| Compound | Symmetry | System | Method | Remark | Result | measured |
|---|---|---|---|---|---|---|
| In₂GaAlAs₄ | P3m1 | cell parameters taken from In₂GaAlP₄ | HSE06 | - | calculated lowest direct band-gap energy E_dir 1.042 eV | - |
| Pd₇Tl | I4/mmm | - | HSE06 | - | calculated VBM–CBM gap 0.00 eV | - |
| 8H-ZnS | - | at 12 GPa | PET-OMAD-S (machine-learned potential) | - | direction-averaged lattice contribution to the thermal conductivity at 300 K 19.04 W m⁻¹ K⁻¹; 300 K lattice thermal conductivity (LTC) transverse to the c axis 20.07 W m⁻¹ K⁻¹; lattice contribution to the c-axis thermal conductivity at 300 K 16.99 W m⁻¹ K⁻¹; directionally averaged lattice thermal conductivity at 300 K without isotope scattering 21.42 W m⁻¹ K⁻¹ | ZnS (phase not stated) at ambient pressure: thermal conductivity 27 W/(m K) (grade ZnS(m)); ZnS (wurtzite, P63mc) at ambient pressure: thermal conductivity 27 W/(m K) (in the basal plane); ZnS (zincblende, F-43m) at ambient pressure: thermal conductivity 0.264 W/(cm K) (273 K) |
| Cs₂SnCl₂I₂ | I4/mmm | - | r2SCAN | - | softest optical mode frequency at q = 0 (negative if unstable) -67.33 cm⁻¹ | - |
| Hf₂RuZn | P4/mmm | - | r2SCAN | - | crystal density 12.55 g/cm3; average nearest-neighbor distance ⟨d_NN⟩ 2.811 Å; lattice constant a 3.231 Å; unit cell dimension c 6.634 Å; mean distance d_avg of the 14 nearest atoms from the Hf site 3.011 Å | - |
| InGa₅B₂N₈ | R3m | - | r2SCAN | - | heat of formation -0.40 eV atom⁻¹ | - |
| Hf2MnRu | Fm-3m | - | PBEsol | - | density of states N(E) averaged over approximately E_F ± 0.2 eV 0.822 states/eV per atom; ⟨v_F⟩ 3.744 10⁵ m/s; spin polarization around the Fermi energy -41.45 %; Voigt–Reuss–Hill shear modulus 84.68 GPa; Hill Young's modulus E_H 221.6 GPa; single-crystal elastic constant C11 350.5 GPa | - |
| Mg₂Y₆Ga₃Si | I4mm | (001) biaxial strain, ε = -1.6% | PBEsol | - | density of states N(E) averaged over approximately E_F ± 0.4 eV 0.664 states/eV per atom; E(ε) − E(0) 2.144 meV per atom; ⟨σ_∥⟩ (tension positive) -0.892 GPa | - |
| Sr3Be3Sb2AsH3 | R3 | - | HSE06 | - | excess enthalpy over a mechanical mixture of P3m1 SrBeAsH and P3m1 SrBeSbH 6.834 meV per atom | - |
| TaWSe₃Te | P3m1 | - | OFR2 | doubtful: it includes the strain energy of another functional's geometry | heat of formation -0.57 eV atom⁻¹ | - |
| BC8 Si | - | at 2 GPa | SG4 | without LO-TO splitting | highest-frequency Γ mode without LO–TO splitting 495 cm⁻¹ | Si (diamond, Fd-3m) at ambient pressure: highest zone-centre phonon 519.5 cm⁻¹ (Raman) |
| Mg₂SiGeAs₄ | I4̄ | - | MACE-MPA-0 (machine-learned potential) | - | atomic volume 24.8 Å^3/atom | - |
| Ta₂Ru₂PtCo₃ | C2/m | - | LDA | - | heat of formation -0.31 eV atom⁻¹ | - |
| In₃BP₄ | Pmm2 | - | PBEsol | - | bulk elastic modulus 77 GPa | - |
| BeCdGe₂P₄ | I4̄ | - | PBEsol | doubtful | electron effective mass 0.25 m₀ | - |
| W₂IrRu | I4/mmm | cell parameters taken from W₂IrCo | MS-B86bl | - | density of states N(E) averaged over approximately E_F ± 0.2 eV 0.688 states/eV per atom; ⟨v_F⟩ 6.737 10⁵ m/s | - |
| Cs₃KTe₂ | P4̄m2 | - | r2SCAN | - | softest optical mode frequency at q = 0 (negative if unstable) 34.43 cm⁻¹ | - |
| LaCo₂B₂ | I4/mmm | (001) biaxial strain, ε = -2% | LDA | - | density of states N(E) averaged over approximately E_F ± 0.2 eV 0.452 states/eV per atom; E(ε) − E(0) 11.08 meV per atom; ⟨σ_∥⟩ (tension positive) -6.941 GPa | - |
| KNa₄CuO₂Se | P4/mmm | - | r2SCAN | - | static ε_r 7.5 | - |
| CaY2O4 | Cmcm | - | PBEsol | - | average electronic part of the relative permittivity 4.215; polarization-averaged long-wavelength refractive index 2.053 | - |
| SrMgAgAl₂ | Imm2 | cell parameters taken from SrMgInAl₂ | r2SCAN | - | λ_ep 0.386; mean free path of electrons at 300 K 8.944 nm | - |
| Ge₂STe | R3m | at 2 GPa | rVV10 | - | atomic volume 24.2 Å^3/atom | - |
| WMo₃N₄ | Cmm2 | - | PET-OMat-S (machine-learned potential) | - | softest optical mode frequency at q = 0 (negative if unstable) 135.1 cm⁻¹ | - |
| B19 VPt | - | uniaxially strained by +0.8% along [010] | MACE-MPA-0 (machine-learned potential) | - | E(ε) − E(0) 0.993 meV per atom; uniaxial stress (tension positive) 2.731 GPa | - |
| MgCd₄S₅ | I4̄m2 | - | PET-OMAD-S (machine-learned potential) | - | single-crystal elastic constant C44 25.00 GPa; Hill-averaged Poisson ratio 0.370; speed of sound (longitudinal, polycrystalline) 4.327 km s⁻¹; polycrystalline shear wave velocity 1.964 km s⁻¹; Debye temperature derived from elastic moduli 227.7 K | - |
| Sn₃Si₂Ge₄C₃ | Cm | - | PBEsol | - | Vickers hardness H_V from an empirical formula 9.128 GPa; speed of sound (longitudinal, polycrystalline) 5.648 km s⁻¹; polycrystalline shear wave velocity 3.321 km s⁻¹; Debye temperature derived from elastic moduli 413.2 K | - |
| Ag₃AuSe₂ | R3̄c | cell parameters taken from Na₃AuSe₂ | r2SCAN | without LO-TO splitting | highest-frequency Γ mode without LO–TO splitting 251 cm⁻¹ | - |
| LiBa₄CuC₂O₁₀ | I4̄2m | uniaxially strained by +1.5% along [100] | PET-OMAD-S+D3(BJ) (machine-learned potential) | - | softest optical mode frequency at q = 0 (negative if unstable) 68.98 cm⁻¹ | - |
| HfZr2S3Te3 | Cm | - | r²SCAN+D3(BJ) | - | heat of formation -1.45 eV atom⁻¹ | - |
| KLa2NbO6 | C2/m | +3% biaxial strain in the (010) plane, other dimensions held | HSE06 | - | average nearest-neighbor distance ⟨d_NN⟩ 2.141 Å; minimum distance from La to its nearest neighbors 2.343 Å; longest La bond length in the first coordination shell 2.831 Å | - |
| TiVSi | P4/nmm | uniaxially strained by +1% along [100] | N12 | - | density of states N(E) averaged over approximately E_F ± 0.2 eV 0.544 states/eV per atom; E(ε) − E(0) -0.001 meV per atom; uniaxial stress (tension positive) 0.010 GPa | - |
| HgZn₃Te₄ | Cm | - | WC | - | atomic volume 29.4 Å^3/atom | - |